Computed values

Pb3Si5C4 (#156), constrained to the Sn3Si5C4 lattice; PBEsol; mean nearest-neighbour (NN) spacing: 2.037 Å; average distance from the Pb site to the atoms in its nearest-neighbour shell: 2.832 Å
SrBiO2I (#63), -1.5% [100] uniaxial strain; PBEsol+D3; electron band mass: 0.52 m_e
CdSiSe2 (#187); rev-vdW-DF2; V/N: 25 Å3/atom
V4Co4N (#44), -3% [010] uniaxial strain; PET-OMat-S (machine-learned potential); V/N: 11 Å3/atom
Ga3AlSb4 (#38), +2% [010] uniaxial strain; LDA; V/N: 28 Å3/atom
PtIr3GeSi3 (#6), +2.4% [010] uniaxial strain; PBE; density of states within about 0.2 eV of the Fermi energy: 0.318 states/eV per atom
PtPdSi2 (#31), -3% (001) biaxial strain; PBE; V/N: 15 Å3/atom
Pd5AuSn2 (#38), external pressure of 12 GPa; PBE; density of states within about 0.2 eV of the Fermi energy: 0.341 states/eV per atom
CoAg (P-6m2), -2.4% uniaxial strain along [1-100]; EAM (force field); strain energy Es: 3.663 meV atom⁻¹; axial stress under uniaxial loading (tensile positive): -3.368 GPa
Sr2PdO3 (Immm), +1.5% biaxial strain in the (100) plane, other dimensions held; PBE (remark: without LO-TO splitting); highest Γ-point phonon frequency: 535 cm-1
HfTiVN3 (I4mm), +1% biaxial strain in the (001) plane, other dimensions held; PBEsol; mean nearest-neighbour (NN) spacing: 2.058 Å; shortest center-to-vertex distance in the Ti coordination polyhedron: 1.995 Å; first-shell Ti bond distance (max.): 2.290 Å
K3PS2Se2 (#42); PBE; ρ_calc: 2.504 g/cm3; mean nearest-neighbour (NN) spacing: 2.525 Å; unit-cell parameter a: 10.20 Å; lattice parameter b: 11.94 Å; unit-cell edge length c: 8.068 Å; average distance from the K site to the atoms in its nearest-neighbour shell: 3.588 Å
cubic perovskite rubidium magnesium fluoride (#221); PBEsol; ν (Hill average): 0.237; longitudinal sound velocity vl (polycrystalline): 5.750 km s⁻¹; aggregate shear-wave velocity VS: 3.377 km s⁻¹; Debye temperature from elastic constants: 469.0 K
TiN (Fm-3m), on the lattice of TiC; PW91; density of states within about 0.2 eV of the Fermi energy: 0.465 states/eV per atom; mean Fermi speed: 6.561 10⁵ m/s
CsGaSeTe (Pmm2); SevenNet-l3i5 (machine-learned potential); V/N: 41 Å3/atom
TaW2Mo (#47); EAM (force field); incompressibility: 262 GPa
Ag2MnSnO4 (#7); PBE+U; maximum local spin moment: 4.550 μ_B
TiZrO4 (#115); PBE; V/N: 11 Å3/atom
L11 NiCu; MACE-MPA-0 (machine-learned potential); V/N: 11 Å3/atom
V2O2Se (#109), external pressure of 4.5 GPa; rSCAN; calculated band gap: 0.0 eV
Cd8S2Se3Te3 (Pmm2), on the lattice of Sn8S2Se3Te3; PBE; mean nearest-neighbour (NN) spacing: 2.737 Å; average distance from the Cd site to the atoms in its nearest-neighbour shell: 3.053 Å
VNbCN (P-6m2); PBEsol; ρ_calc: 6.189 g/cm3; mean nearest-neighbour (NN) spacing: 2.035 Å; unit-cell parameter a: 3.525 Å; unit-cell edge length c: 4.235 Å; V-site bond length averaged over the 4 nearest neighbours: 2.056 Å
Cd2SSe (#26), Pmc21 chemical order, 25% hetero-pairs; BLYP; ΔEf: -0.7 eV per atom
In2Au2O3S3 (C2), -1% biaxial strain in the (100) plane; SevenNet-0 (machine-learned potential); strain energy Es: 0.410 meV atom⁻¹; ⟨σ∥⟩ (tension positive): -0.363 GPa